First-principles data

GeO8TiZr2 (space group Cm) (at 15 GPa) was studied in B3LYP, where its calculated E_g^dir equals 5.552 eV.
InGaAl2As3Sb (space group P21) was studied in PBEsol, where its calculated E_g^dir equals 0.586 eV.